## Mg8Si3Ge (Pm-3m)
LDA results
ΔEf: -0.19 eV per atom

## NiFe (P-6m2, no. 187), (11-20) facet, 4.9 Å film
PBEsol results
average DOS within approximately ±0.2 eV of the Fermi level: 0.962 states/eV per atom
largest atomic spin magnetic moment: 2.924 μB

## MgGeN2 (R3m, no. 160), substitutional C on the N site (next to 3 Ge and 1 Mg), 1 in 14
PBEsol results
remark: doubtful: the moment doesn't fit the electron count, so bands are partly filled on this k-mesh
total spin moment per cell: 0.897 μB
largest atomic spin magnetic moment: 0.101 μB

## Ba2ZrNbO6 (P4/mmm)
PBE results
average DOS within approximately ±0.4 eV of the Fermi level: 0.211 states/eV per atom

## Li2CdZnP2 (R3m, no. 160), (11-20) facet, 8.4 Å film
PBEsol results
conduction band minimum below the vacuum level: 3.20 eV

## TiSi (Cmmm)
LDA results
average DOS within approximately ±0.2 eV of the Fermi level: 0.567 states/eV per atom

## NbWS3Te (P3m1, no. 156), neutral Cu in an interstitial position, 24-atom cell
PBE+D3(BJ) results
maximum atomic displacement in the host lattice: 0.271 angstrom

## Si2GeSn (P-4m2, no. 115), neutral Sn vacancy, 32-atom cell, from the pure elements
MACE-MPA-0 (machine-learned potential) results
energy of formation: 2.04 eV

## K4NaCl5 (R-3m, no. 166)
PBE results
cell volume per atom: 30.4 Å^3/atom

## low cristobalite (SiO2), (001) facet, 8.9 Å film
HSE06@PBE results
calculated band gap Eg: 5.41 eV
expt.: bulk SiO2 (phase not stated): band gap = 9.0 eV (300 K)

## GaSe, sheet
LDA results
IP: 5.78 eV

## pyrite IrS2, substitutional Nb on the Ir site, 1 in 8
PBE results
remark: doubtful
average DOS within approximately ±0.4 eV of the Fermi level: 0.363 states/eV per atom